Calculated properties

Calculations on a free-standing 1 nm thick (11-20) film of Ni2Al3 (space group P-3m1) (5 atomic layers, 300 K, current along [1-100]) with r2SCAN (remark: not checked against measurements) yield a width-normalized ballistic conductance of 7.45 G₀/nm, an area-normalized ballistic conductance of 0.577 ×10¹⁵ S/m², a ratio of ballistic conductance per cross-sectional area to that of the bulk of 1.00 and a ratio of electrical conductivity to that of the bulk for a common constant relaxation time of 0.621.
With r2SCAN, we obtain for an In atom (bonded to 5 O; 3.86 Å from the defect) at an O vacancy holding two H (charge +2; as one H on metal and a hydroxyl; the missing O was bonded to 2 In and 1 Zn; nearest metals Zn at 1.8 Å, In at 2.2 Å, In at 2.5 Å, In at 3.4 Å and In at 3.4 Å) in amorphous In-Zn-O with In:Zn = 5:1 (remark: such values missed their lab check, which had only other elements; a learned potential made the glass) a quadrupole coupling constant C_Q of ¹¹⁵In of 205 MHz and a quadrupolar asymmetry of 0.62.
With ωB97M-V/SMD//B3LYP-D4, we obtain for the [In(OH)3-OSi(OH)3]⁻ + HF2⁻ reaction (In–O bond cleavage, aqueous, cluster model of In silicate) (+3 explicit H₂O, c(etchant) = 1 mol/L, metal first coordinates the entering group, alternative to the most favorable path found) (remark: this method missed its lab check; continuum solvation is poor at so high a charge; the metal has fewer neighbors than in many solids, so may react far more easily than its film; the metal may hold too few waters; ωB97M-V's barriers on metals are below measured ones; forms with a further bridge, which can be much lower, were left out) a Gibbs free energy barrier at 25 °C (largest rise from the reactants or any preceding minimum) of 26.5 kJ mol⁻¹.
With a collision-limit estimate on PBE0-D3(BJ), we obtain for the gas-phase reaction AlMeCl2(C2H4) → AlMeCl2 + C2H4 (remark: not checked against measurements) a common logarithm of an upper bound on the high-pressure-limit rate constant in s⁻¹ at 200 °C of 12.3.
With rev-vdW-DF2, we obtain for the reaction Ru(CH2CHCH2)2* → Ru(CH2CHCH2)(CH2CHCH)* + H* on Ru(0001) (remark: this method missed its lab check) an energy barrier for the surface reaction from the adsorbed initial state of 0.22 eV.
With r²SCAN with a full core hole, we obtain for the mean spectrum of 8 random O atoms in amorphous In-Ga-Zn oxide (In:Ga:Zn = 5:1:6) (defect-free, quenched sample 6, 1 eV broadening, energy scale calibrated to ZnO's measured peak) (remark: such values missed their lab check; a learned potential made the glass) a rising-edge energy at 0.25 Mb in the O K-edge absorption spectrum of 531.76 eV, a center of gravity of the O K-edge absorption from 528 to 548 eV of 538.40 eV and a position of the only O K-edge absorption peak of 534.1 eV.
With r²SCAN ΔSCF on r²SCAN+rVV10 geometries, we obtain for a surface Mo atom (bonded to 2 O and 10 Mo, and to N of the adsorbate; 1.0 Å below the adsorbate-free surface's top heavy atom; one of 2 alike) beside reacted Zr(NEtMe)4 (split into C9H24N3Zr (on Mo and O) and C3H8N (on Mo)) on Mo(110) with half a monolayer of O adsorbed at three-fold hollows in a (2×1) pattern (surface coverage 0.55 nm⁻²) (remark: its lab check passed, but had no case like this; other products may be lower) a Mo 3d5/2 binding energy (referenced to the Fermi level, calibrated to one measured line) of 228.34 eV, a ΔBE(Mo 3d5/2) vs. the substrate peak of 0.45 eV, an initial-state part of BE(Mo 3d5/2) − BE(substrate Mo 3d5/2) of 0.49 eV and a Mo 3d5/2 core-level shift from the substrate line (final-state part only) of -0.04 eV.
Calculations on Pbcn-phase HfO2 with Ca and Mo substituting 3.12% and 3.12% of the cations, respectively (stress-free, Hf30CaMoO64 SQS supercell, one configuration) with PBEsol (remark: not checked against measurements) yield a shortest axis of the pseudocubic unit cell of 4.908 Å, a median of the three pseudocubic lattice parameters of 5.204 Å and a longest cell edge in the pseudocubic setting of 5.722 Å.
With HSE06, we obtain for Lu on Hf's site next to interstitial Cu in monoclinic HfO2 (space group P21/c) (charge -1, spin 1/2, about C1 symmetry, nucleus: Hf with 7 O at 2.07 to 2.28 Å and 1 Cu at 2.69 Å, 2.69 Å from the atom with the most spin) (remark: hardly checked against measurements for such a metal; this charge is never the stable one; the orbital term is left out, and may be large; the isotropic part lacks core polarization) a smallest-magnitude principal value of the ¹⁷⁷Hf hyperfine tensor of 4.14 MHz, a principal component of A(¹⁷⁷Hf) with the second-largest magnitude of -5.17 MHz and a largest-magnitude principal value of the ¹⁷⁷Hf hyperfine tensor of -7.65 MHz.
Calculations on Cl_i migration in gold (space group Fm-3m, no. 225) with r2SCAN (remark: not checked against measurements; the small cell strains the interstitial, raising its energy; the small cell strains the saddle, raising its energy; the barrier differs much at the rougher settings that chose the path) yield a 3D migration energy barrier Em without zero-point correction of 0.34 eV and a zero-point-corrected energy barrier to three-dimensional migration of 0.33 eV.
With LAK on r²SCAN geometries, we obtain for an O atom (bonded to 2 In and 1 Ga; 2.48 Å from the defect) at interstitial H (charge -1; as H on metal; nearest metals Ga at 1.6 Å, In at 1.9 Å, Ga at 2.9 Å, Ga at 3.3 Å and In at 3.6 Å) in amorphous In-Ga-O with In:Ga = 1:2 (remark: such values missed their lab check; a learned potential made the glass; usually not the lowest form at this charge) a ¹⁷O quadrupolar coupling constant C_Q of 5.46 MHz.
With HSE06, we obtain for Bi on Ge's site next to P on Ge's site in diamond-cubic Ge (space group Fd-3m) (net spin 0 μB at charge +2 and 1 μB at charge +1) (remark: one charge is never the lowest (negative U); the pair isn't bound at some charges; such barriers missed their lab check, and real ones can be far lower) a hole capture barrier Eb (classical, CCD, initial charge state q = +1) of 0.01 eV.
With HSE06 ΔSCF on r²SCAN geometries, we obtain for a complex of B-site Si and a vacancy on the B sublattice (Si_B–V_B) in h-boron nitride (space group P63/mmc, no. 194) (at the measured lattice, charge 0, atom: N with 2 N at 1.40 to 1.46 Å and 1 Si at 1.85 Å, part of the defect) (remark: such values missed their lab check) a change in nitrogen 1s binding energy from its perfect-crystal value of 1.84 eV.
With r²SCAN+rVV10//rev-vdW-DF2, we obtain for the elementary step N2O* → N2* + O* on CO-covered Rh(111) with 9.9 preadsorbed CO per nm² (surface cell area 1.01 nm²) (remark: the same calculation in rev-vdW-DF2 missed its lab check on clean surfaces' barriers; the saddle is mainly another motion than the bond's breaking; the slab's lower magnetic state isn't used) an energy barrier for the surface reaction from the adsorbed initial state of 0.91 eV, a reverse activation energy relative to the separately adsorbed products of 2.92 eV, a transition-state energy referenced to the vapor-phase reactant of 0.16 eV and a coverage-induced shift of the transition-state energy from its clean-surface value, both relative to the gas phase of 0.71 eV.
Calculations on GaN(0001) with every outermost Ga singly capped (NH2:NH3 = 3:1), after adsorptive uptake of 7.6 HF nm⁻² (1.05 nm² surface cell) with HSE06//r²SCAN+rVV10 (remark: the polar slab has an unscreened field) yield an E_HOMO of the slab's top half (vs. vacuum level) of -6.37 eV and an E_CBM − E_vac for the slab's top half of -2.22 eV.
With r²SCAN-D4//ωB97X-D3(BJ), we obtain for the gas-phase ligand exchange Ru(EtCp)(dmpd) + AlCl3 → Ru(dmpd)Cl + Al(EtCp)Cl2 (dmpd: 2,4-dimethylpentadienyl) (remark: not checked against measurements) a heat of reaction ΔH at 298 K of 181.2 kJ mol⁻¹.